Computed values

## TiGe₂O₆ (C2)
PBE results
remark: doubtful: it includes the strain energy of another functional's geometry
mixing energy relative to TiO₂ and GeO₂ in the P3221 structure: -4.049 meV per atom